First-principles data

* (001)-oriented SrTeO4 surface in C2/c, 6.2 Å thick: HSE03 calculated band gap 2.58 eV
* Pd8Au in I4/mmm: HSE06 calculated band gap 0.00 eV
* Fr2WOCl5 in I4mm, (100) surface, 3.6 Å film: HSE06 calculated band gap 0.00 eV
* (010)-oriented NiCu2O3 surface in Pmmn, 14.0 Å thick: LDA (remark: not the ground state) calculated band gap 0.00 eV
* CuLa2Si in R3m: HSE06 calculated band gap 0.00 eV
* InBi in P42/mnm: HSEsol calculated band gap 0.00 eV
* AuYSi, (001) thin film, thickness ≈ 12 Å, indices referred to the ordered cell: r2SCAN calculated band gap 0.00 eV
* Sr3Al2Ge4 in C2/m, (110) surface, 15.8 Å film: optB88-vdW calculated band gap 0.00 eV
* rock-salt ZnO in Fm-3m: PBEsol+D3 calculated band gap 0.80 eV [experimental value: ZnO (hexagonal): band gap 3.3 eV (4 K, direct)]
* (101)-oriented In4AgAu surface in P4/mmm, 3.8 Å thick: r2SCAN+SOC calculated band gap 0.00 eV
* HgPdTl2Cl6 in C2/m: HSE06 calculated band gap 3.02 eV
* Co2CrGe in Fm-3m: HSE06 calculated band gap 0.00 eV
* (10-10)-oriented CrLiRb2I6 surface in P-3m1, 6.8 Å thick: HISS calculated band gap 2.41 eV
* (010)-oriented InPtSr surface in Pnma, 6.8 Å thick: PBEsol calculated band gap 0.00 eV
* Cu2Y2O2SeS in Imma: DD-RSH-CAM calculated band gap 3.15 eV
* SrCa2Ga2 in I4/mmm, (100) surface, 7.3 Å film: vdW-DF calculated band gap 0.00 eV
* Ba2SrTi2O7 in Cmmm: r2SCAN calculated band gap 2.30 eV
* TaPt2 in Cmcm: MS-PBEl calculated band gap 0.00 eV
* CaAs2 in P21/m, (010) surface, 7.5 Å film: r2SCAN calculated band gap 0.00 eV
* SnCuBa in C2/m: r2SCAN calculated band gap 0.00 eV
* (110)-oriented AgScFr2Cl6 surface in Fm-3m, 11.0 Å thick: r2SCAN calculated band gap 3.49 eV
* HgBaAsF in P4/nmm: WC calculated band gap 0.00 eV
* (11-20)-oriented CdNa4As2 surface in R-3m, 7.7 Å thick: HSE06 calculated band gap 0.78 eV
* (10-11)-oriented V2S3 surface in R-3c, 4.6 Å thick: PBEsol+DMFT calculated band gap 0.00 eV
* CaPdBi, (100) film, about 11 Å thick (on the ordered crystal's own axes), with In for the outermost Bi: HSE06 calculated band gap 0.00 eV
* (110)-oriented RuBa2LiO6 surface in Fm-3m, 5.6 Å thick: HSE06 calculated band gap 1.33 eV
* Au2CoY8 in C2/m: r2SCAN calculated band gap 0.00 eV
* AuMgSr in Pnma: LDA calculated band gap 0.00 eV
* (101)-oriented Al4Cu2Fe surface in I4/mmm, 11.5 Å thick: WC calculated band gap 0.00 eV
* In3Y6O2 in I4/mmm: r2SCAN calculated band gap 0.00 eV
* AuAsO4 in I-4: vdW-DF3-opt2 calculated band gap 1.90 eV
* Bi5SbSe2Te7 in Cm: HSE06+D3 calculated band gap 0.61 eV